First-principles data

Compound & Case & Functional & Remark & Result \\
\hline
the reaction Rh(hfac)(CO)2* → Rh(CO)2* + hfac* on Rh(111) precovered with 2.5 CH3 per nm² & 1.57 nm² cell, hfac: hexafluoroacetylacetonate & RPBE//rev-vdW-DF2 & the barrier may be too high, as the path starts above the reactants' lowest state; the search may have missed a lower arrangement of the layer & activation energy (Ea) relative to the adsorbed reactant state 0.65 eV; Ea,app (from the gas-phase reactant) 0.22 eV; ΔEa,app (covered − clean), with gas-phase reference states -0.26 eV \\
elementary step Mo(C₆H₆)₂* → Mo(C₆H₆)* + C₆H₆* over Mo(110) in the presence of 9.1 preadsorbed NH species per nm² & periodic surface cell of 1.75 square nanometres & RPBE//rev-vdW-DF2 & the layer rearranges into a higher form than its reference, and a lower one may exist; the layer has a lower arrangement that the search missed; the barrier may be too high, as the path starts above the reactants' lowest state; the saddle has no imaginary mode on a rigid slab; DFT didn't follow the whole path; the reactant is unbound in this method, so this means little & activation energy (Ea) relative to the adsorbed reactant state 1.31 eV \\
reaction Ir(EtCp)(chd)* → Ir(cyclo[CH2CHCHCHCHCH])(EtCp)* + H* on Ir(211) precovered with 1.6 (EtCp) per nm² & 1.82 nm² cell, chd: 1,3-cyclohexadiene & RPBE//rev-vdW-DF2 & an adsorbate's ring lies on the surface, and has nearly left its metal; the reactant is unbound in this method, so this means little & activation energy (Ea) relative to the adsorbed reactant state 0.59 eV \\
the reaction HCHO* → CH2* + O* on Ru(0001) precovered with 5.9 CH3 per nm² & 1.02 nm² cell & optB88-vdW//rev-vdW-DF2 & the same calculation in rev-vdW-DF2 missed its lab check on clean surfaces' barriers & activation energy (Ea) relative to the adsorbed reactant state 0.75 eV; reverse activation energy relative to the separately adsorbed products 1.61 eV; ΔEa,app (covered − clean), with gas-phase reference states 0.05 eV \\
SiCl₄* → SiCl₃* + Cl* on Ni/Si-terminated NiSi(111) with 1.9 EtCp/nm² preadsorbed & periodic surface cell of 1.54 square nanometres & RPBE//rev-vdW-DF2 & the reactant is unbound in this method, so this means little & activation energy (Ea) relative to the adsorbed reactant state 1.04 eV \\
reaction NiCp(NO)* → Ni(NO)* + (Cp)* on Al/Ni-terminated NiAl(110) precovered with 2.1 CH3CH(CH2)CH3 per nm² & periodic surface cell of 0.94 square nanometres & optB88-vdW//rev-vdW-DF2 & the same calculation in rev-vdW-DF2 missed its lab check on clean surfaces' barriers; a lower path may have been missed; DFT didn't follow the whole path & activation energy (Ea) relative to the adsorbed reactant state 2.48 eV; Ea,app (from the gas-phase reactant) 0.02 eV \\
Co(CO)₃(NO)(ads) → Co(CO)₂(NO)(ads) + CO(ads) on the Si-terminated (111) surface of CoSi₂ at a CH₃ precoverage of 5.4 nm⁻² & periodic surface cell of 1.12 square nanometres & optB88-vdW//rev-vdW-DF2 & the same calculation in rev-vdW-DF2 missed its lab check on clean surfaces' barriers; the surface itself rearranges & activation energy (Ea) relative to the adsorbed reactant state 0.61 eV \\
reaction Al(CH3)2Cl* → Al(CH3)Cl* + CH3* on Al-terminated θ-CuAl2(001) precovered with 1.1 iPr-amd per nm² & 1.83 nm² cell, iPr-amd: N,N'-diisopropylacetamidinate & RPBE//rev-vdW-DF2 & - & activation energy (Ea) relative to the adsorbed reactant state 0.52 eV; Ea,app (from the gas-phase reactant) 0.39 eV \\